First-principles data

r2SCAN+U run on Ag2CuP4O12 (space group C2/c) finished: maximum zone-center phonon frequency without the nonanalytic correction = 1283 cm⁻¹, fraction of the total IR intensity in the strongest line = 20 %, IR intensity of the strongest mode = 2731 km/mol per formula unit, total IR intensity per unit volume = 55.57 km/mol per Å³, frequency of the most intense IR-active mode = 893 cm⁻¹
r2SCAN+rVV10 run on cubic FeS₂ finished: G-modulus = 149 GPa, Young's modulus of elasticity = 342 GPa; vs experiment: shear modulus 132.5 GPa (pyrite, isotropic polycrystalline average), Young's modulus 299.9 GPa (pyrite)
r2SCAN run on Ga₃Mn₅ (space group P6₃/mcm) finished: magnetic moment = 2.2 μB per atom
G0W0 from r2SCAN (with r2SCAN's spin-orbit coupling added) run on Ba4Hf3O10 (space group I4/mmm) finished: calculated difference between the direct and fundamental band gaps (G0W0+SOC) = 0.07 eV
r2SCAN run on Ba₅GeBr₅ (space group C2/m) finished: mass density = 4.27 g/cc, ΔE vs. competing phases = 19 meV atom⁻¹, cohesive energy (E_coh) = 3.79 eV atom⁻¹, DOS at the Fermi level = 0.33 per eV per atom
HSE06 with independent particles run on MoK₃F₆ (space group Fm3̄m) finished: HSE06 Abbe number = 83.5, electronic contribution to the relative permittivity from HSE06 bands at the independent-particle level = 2.03, absorption coefficient α at λ = 193 nm from the HSE06 band structure = 0.0431 per μm
r2SCAN run on GeF2 (space group P212121) finished: calculated min. direct gap = 4.82 eV
r2SCAN run on KCrO3F (space group P1) finished: magnetic moment = 0.0 μB per atom
r2SCAN run on In₂BaSb₄ (space group Pmn2₁) finished: ΔHf = -0.3 eV atom⁻¹
strained cells' levels (r2SCAN, without spin-orbit coupling) run on SnLi₂SeS₂ (space group Cmc2₁) finished: deformation potential E_def of the valence band = 1.8 eV
revTPSS run on FeLaB (space group P4/nmm) finished: ΔHf = -0.3 eV atom⁻¹
Boltzmann equation in r2SCAN run on Zr3GeO8 (space group I-42m) finished: relative coherence contribution to the lattice thermal conductivity at 300 K (BTE, r2SCAN) = 11.00 %, lattice thermal conductivity anisotropy ratio κ_max/κ_min at 300 K (BTE, r2SCAN) = 1.27, lattice thermal conductivity along the least conductive direction at 300 K (r2SCAN) = 3.80 W/mK, mean phonon Γ/ω at 300 K (r2SCAN BTE) = 2.30 %, average lattice thermal conductivity at 300 K from the Boltzmann transport equation with r2SCAN = 4.52 W/mK
PBEsol run on TiO (space group P6̄2m) finished: lowest principal resistivity ρ_min at 300 K (phonon scattering only) = 23.40 uOhm cm, ρ_max/ρ_min over crystal directions = 1.01, ρph(77 K) from Ziman's resistivity formula = 1.47 uOhm cm, phonon-limited TCR at 300 K = 0.459 % per K, Drude scattering time τ at 300 K = 49.1 fs, Drude plasma frequency ωp from PBEsol = 2.06 eV
r2SCAN, Reuss's bound at 300 K run on ZnSb4O9 (space group P2/c) finished: bulk modulus (Reuss bound) at 300 K calculated with r²SCAN = 84.9 GPa
r2SCAN run on Hf (space group P6/mmm) finished: spectral bandwidth of optical hyperbolicity = 0.00 eV, metric chroma (C*) = 1, CIELAB L* = 78, CIE a* = -1, CIELAB b* = 0.0, lowest plasma energy ħω_p over all polarisations = 3.47 eV
HSE06 run on Sn₂BaS₃ (space group P2₁/m) finished: calculated bandgap energy = 1.9 eV